Computed values

When H interstitial near the interface of SiO2 and Si0.75Ge0.25(001) strained to Si (depth of 0.4 Å in amorphous SiO2 from interface 1, 1 Si neighbor(s) in charge state +1, 1 Si neighbor(s) in charge state -1) is calculated with r2SCAN meta-GGA (remark: one site in one model; includes a wider rearrangement of the stack; the same calculation in HSE06 missed its lab check), the transition level above valence band of Si0.75Ge0.25 (+1/-1) is 0.55 eV.